Calculations on a neutral Al vacancy in Ga5Al2As7 (Imm2) (28-atom cell, from the pure elements) with LDA (remark: doubtful: it includes the strain energy of another functional's geometry) yield a formation energy E_f of 3.82 eV.
Calculations on neutral Rh on the Pt site in Rh3Pt (P63/mmc, #194) (24-site supercell, μ_Pt at the Pt-rich limit) with SevenNet-l3i5 (machine-learned potential) yield a formation energy E_f of 0.07 eV.
With PBEsol, we obtain for neutral Zn on the Cd site (next to 4 Se) in Cd3Zn2SSe4 (Cm, #8) (30-atom host supercell, chemical potentials taken from the elemental phases) a formation energy E_f of -0.27 eV.
Calculations on a neutral Ge vacancy (4-fold site) in SnGe3Si2N8 (C2/m) (28-atom cell, from the pure elements) with r²SCAN yield a formation energy E_f of 7.63 eV.
With PET-OMat-S (machine-learned potential), we obtain for a neutral missing Mo atom in HfMoSi (Pnma, #62) (24-atom host supercell, chemical potentials taken from the elemental phases) a formation energy E_f of 2.60 eV.
Calculations on a neutral missing Hg atom (site 4 of 4) in MgHg4SeTe4 (Imm2, #44) (30-atom host supercell, chemical potentials taken from the elemental phases) with LDA (remark: doubtful: it includes the strain energy of another functional's geometry) yield a formation energy E_f of 2.64 eV.
With PET-OMat-S (machine-learned potential), we obtain for neutral Zr on the Pd site in ZrPdIn2 (P4/mmm, #123) (32-atom host supercell, chemical potentials taken from the elemental phases) a formation energy E_f of 1.31 eV.
With r²SCAN, we obtain for neutral As on the Ga site in RaGaAs (P3m1, #156) (27-atom host supercell, chemical potentials taken from the elemental phases) (remark: doubtful) a formation energy E_f of 0.10 eV.